TiS [P63mc] | BLYP | average electron speed at the Fermi level 1.731 10⁵ m/s